Computed values

compound; space group; theory; cell volume per atom [Å3/atom]
Nd2MgTiO6; P21/c; r2SCAN; 11.9
La2MgGeO6; Fdd2, orthorhombic; r2SCAN; 11.8
Cs2NiMnO4; P2, monoclinic; r2SCAN+U; 18.2
Cu2AgP2; P-1, triclinic; r2SCAN+rVV10; 15.3
AgZn2InS4; P-3m1, trigonal; r2SCAN+rVV10; 20.4
ScHf2N; P2/m; r2SCAN; 16.9
AgAu5Se3; C2/m, monoclinic; r2SCAN+rVV10; 22.0
NbCrC; P4/nmm; r2SCAN; 12.1
Ca2Au2O3; Pmm2, orthorhombic; r2SCAN; 14.9
Fe2CuGe; I4/mmm, tetragonal; r2SCAN; 12.3
Sr9LaNi5O20; I4, tetragonal; r2SCAN; 12.7
Mg3Rh2Sb4; P3m1, trigonal; r2SCAN+rVV10; 21.9
MoSn3As6; P21, monoclinic; r2SCAN+rVV10; 21.8
Zr2SiN4; Pmma; r2SCAN; 11.9
Ti2GeWN6; R3; r2SCAN; 10.4
V2MoSe6; Cmcm, orthorhombic; r2SCAN+rVV10; 20.6